{"compound": "BaPtSn₂", "space_group": "#166", "method": "r²SCAN", "principal EFG component V_zz at the Ba site [×10²¹ V/m²]": 2.33, "asymmetry parameter of the electric field gradient at Ba": 0.00, "modulus of the barium nuclear quadrupole coupling e²Qq/h [MHz]": 13.3, "highest Ba NQR frequency [MHz]": 6.66}
{"compound": "K₂AgTaTe₄", "space_group": "#70", "method": "r2SCAN+rVV10", "principal EFG component V_zz at the Ta site [×10²¹ V/m²]": -4.92, "asymmetry parameter of the electric field gradient at Ta": 0.02, "modulus of the tantalum nuclear quadrupole coupling e²Qq/h [MHz]": 377, "highest Ta NQR frequency [MHz]": 80.8, "principal EFG component V_zz at the Te site [×10²¹ V/m²]": 14.7, "asymmetry parameter of the electric field gradient at Te": 0.30}
{"compound": "AgCuInGaTe₄", "space_group": "#82", "method": "r2SCAN+rVV10", "principal EFG component V_zz at the In site [×10²¹ V/m²]": 1.69, "asymmetry parameter of the electric field gradient at In": 0.00, "modulus of the indium nuclear quadrupole coupling e²Qq/h [MHz]": 31.5, "highest In NQR frequency [MHz]": 5.26, "principal EFG component V_zz at the Ga site [×10²¹ V/m²]": -0.52, "asymmetry parameter of the electric field gradient at Ga": 0.00}
{"compound": "Mo2O3F", "space_group": "Cmcm", "method": "r2SCAN+U", "principal EFG component V_zz at the F site [×10²¹ V/m²]": -9.84, "asymmetry parameter of the electric field gradient at F": 0.17}
{"compound": "C9H7CrO3", "space_group": "P-1", "method": "r2SCAN+rVV10", "principal EFG component V_zz at the Cr site [×10²¹ V/m²]": -6.52, "asymmetry parameter of the electric field gradient at Cr": 0.73, "modulus of the chromium nuclear quadrupole coupling e²Qq/h [MHz]": 23.6, "highest Cr NQR frequency [MHz]": 12.8}
{"compound": "Mo2Rh9Zn", "space_group": "P4/mmm", "method": "r²SCAN", "principal EFG component V_zz at the Mo site [×10²¹ V/m²]": 1.17, "asymmetry parameter of the electric field gradient at Mo": 0.00, "modulus of the molybdenum nuclear quadrupole coupling e²Qq/h [MHz]": 0.622, "highest Mo NQR frequency [MHz]": 0.187, "principal EFG component V_zz at the Zn site [×10²¹ V/m²]": 1.52, "asymmetry parameter of the electric field gradient at Zn": 0.00}
{"compound": "Ba₂SrPt₂", "space_group": "#127", "method": "r²SCAN", "principal EFG component V_zz at the Ba site [×10²¹ V/m²]": -5.88, "asymmetry parameter of the electric field gradient at Ba": 0.52, "modulus of the barium nuclear quadrupole coupling e²Qq/h [MHz]": 33.5, "highest Ba NQR frequency [MHz]": 17.5, "principal EFG component V_zz at the Sr site [×10²¹ V/m²]": 4.37, "asymmetry parameter of the electric field gradient at Sr": 0.00}
{"compound": "Hf₄FeCo", "space_group": "#97", "method": "r²SCAN", "principal EFG component V_zz at the Co site [×10²¹ V/m²]": -3.52, "asymmetry parameter of the electric field gradient at Co": 0.08, "modulus of the cobalt nuclear quadrupole coupling e²Qq/h [MHz]": 35.7, "highest Co NQR frequency [MHz]": 7.64}
{"compound": "CaLaZn₃", "space_group": "#63", "method": "r²SCAN", "principal EFG component V_zz at the Ca site [×10²¹ V/m²]": 0.43, "asymmetry parameter of the electric field gradient at Ca": 0.94, "modulus of the calcium nuclear quadrupole coupling e²Qq/h [MHz]": 0.424, "highest Ca NQR frequency [MHz]": 0.082, "principal EFG component V_zz at the La site [×10²¹ V/m²]": 2.06, "asymmetry parameter of the electric field gradient at La": 0.17}
{"compound": "Tl₃FeO₆", "space_group": "#36", "method": "r²SCAN", "principal EFG component V_zz at the Fe site [×10²¹ V/m²]": -5.98, "asymmetry parameter of the electric field gradient at Fe": 0.26}
{"compound": "LaAg₄Al₂", "space_group": "#139", "method": "r²SCAN", "principal EFG component V_zz at the La site [×10²¹ V/m²]": -3.07, "asymmetry parameter of the electric field gradient at La": 0.00, "modulus of the lanthanum nuclear quadrupole coupling e²Qq/h [MHz]": 15.3, "highest La NQR frequency [MHz]": 3.28, "principal EFG component V_zz at the Ag site [×10²¹ V/m²]": 3.96, "asymmetry parameter of the electric field gradient at Ag": 0.20}
{"compound": "TiAg2", "space_group": "P6/mmm", "method": "r²SCAN", "principal EFG component V_zz at the Ti site [×10²¹ V/m²]": -0.45, "asymmetry parameter of the electric field gradient at Ti": 0.00, "modulus of the titanium nuclear quadrupole coupling e²Qq/h [MHz]": 2.67, "highest Ti NQR frequency [MHz]": 0.573, "principal EFG component V_zz at the Ag site [×10²¹ V/m²]": 5.58, "asymmetry parameter of the electric field gradient at Ag": 0.00}